Q: What does r2SCAN give for SnAlZn₂Ba (I4mm, No. 107)?
A: The phonon-limited basal-plane resistivity at 300 K is 25.05 μΩ-cm, the ρ_ph(300 K) along c is 32.19 μΩ-cm, the electron-phonon mass enhancement parameter λ is 0.491 and the electron mean free path λ (300 K) is 7.485 nm.

Q: What does PBEsol give for TaTlCs₂Se₄ (I4̄2m, No. 121)?
A: The ω_max(Γ) of the simulation cell is 273.5 cm⁻¹.